## amorphous form of InGaZnO4, O atom (neighbours Ga at 1.89 Å (which has 4 O), Ga at 2.04 Å (5 O), Zn at 2.08 Å (4 O), Zn at 2.16 Å (4 O); 3.71 Å from the defect) at an O vacancy (charge +2; the missing O was bonded to 1 Ga and 2 Zn; nearest metals Zn at 2.3 Å, Zn at 3.0 Å, Ga at 3.4 Å, Zn at 3.5 Å and Ga at 3.6 Å)
r2SCAN results
remark: not checked against measurements; a learned potential made the glass; includes a lasting rearrangement of the glass; without the cell's charged background, about 0.2 eV higher per unit of positive charge; with the core hole its sign may differ
initial-state O 1s binding-energy shift (relative to its element's mean in the defect-free film): 0.64 eV
initial-state O 1s binding-energy shift (relative to the same atom without the defect): 0.82 eV